Calculated properties

[RPBE//rev-vdW-DF2] surface reaction cyclo[C(CH2CH3)CH2CH2CH2CHCH](ads) → cyclo[C(CH2CH3)CH2CH2CHCHCH](ads) + H(ads) on Ru(10-15): activation barrier from the adsorbed reactant = 0.29 eV
[optB88-vdW//rev-vdW-DF2] dissociation of adsorbed SiHCl2 into adsorbed SiHCl and Cl on Mo(321) (remark: the same calculation in rev-vdW-DF2 missed its lab check): activation barrier from the adsorbed reactant = 0.04 eV